Simulation summary

the Boltzmann equation for a metal (r²SCAN, scaled by Ziman's formula, with PBEsol's spin-orbit correction) predicts that Zr2ReCN [P4/nmm, No. 129] (spin-orbit: if heavy) has a phonon contribution to the resistivity at 77 K from Ziman's formula with the r2SCAN functional and any spin-orbit coupling (SOC) correction of 1.84 μΩ cm.

the Boltzmann equation for a metal (r²SCAN, scaled by Ziman's formula, with PBEsol's spin-orbit correction) gives Sc2AsTe [P63/mmc] (spin-orbit: if heavy) a phonon contribution to the resistivity at 77 K from Ziman's formula with the r2SCAN functional and any spin-orbit coupling (SOC) correction of 3.27 μΩ cm.

the Boltzmann equation for a metal (r²SCAN, scaled by Ziman's formula, with PBEsol's spin-orbit correction) gives Sc5Bi4Te [I4/m, No. 87] a phonon contribution to the resistivity at 77 K from Ziman's formula with the r2SCAN functional and any spin-orbit coupling (SOC) correction of 4.18 μΩ cm.

the Boltzmann equation for a metal (r²SCAN, scaled by Ziman's formula, with PBEsol's spin-orbit correction) predicts that Rb3Au3Zn4 [P-3m1, No. 164] (spin-orbit: if heavy) has a phonon contribution to the resistivity at 77 K from Ziman's formula with the r2SCAN functional and any spin-orbit coupling (SOC) correction of 6.29 μΩ cm.

the Boltzmann equation for a metal (r²SCAN, scaled by Ziman's formula, with PBEsol's spin-orbit correction) gives Ti2NbHgB4 [P-6m2] (spin-orbit: if heavy) a phonon contribution to the resistivity at 77 K from Ziman's formula with the r2SCAN functional and any spin-orbit coupling (SOC) correction of 1.99 μΩ cm.

the Boltzmann equation for a metal (r²SCAN, scaled by Ziman's formula, with PBEsol's spin-orbit correction) gives LiPtCu6 [Fm-3m, No. 225] (spin-orbit: if heavy) a phonon contribution to the resistivity at 77 K from Ziman's formula with the r2SCAN functional and any spin-orbit coupling (SOC) correction of 1.00 μΩ cm.

the Boltzmann equation for a metal (r²SCAN, scaled by Ziman's formula, with PBEsol's spin-orbit correction) gives TaSiP [P4/nmm, No. 129] (spin-orbit: if heavy) a phonon contribution to the resistivity at 77 K from Ziman's formula with the r2SCAN functional and any spin-orbit coupling (SOC) correction of 6.18 μΩ cm.

the Boltzmann equation for a metal (r²SCAN, scaled by Ziman's formula, with PBEsol's spin-orbit correction) gives YBiTe [P4/nmm, No. 129] (spin-orbit: if heavy) a phonon contribution to the resistivity at 77 K from Ziman's formula with the r2SCAN functional and any spin-orbit coupling (SOC) correction of 9.10 μΩ cm.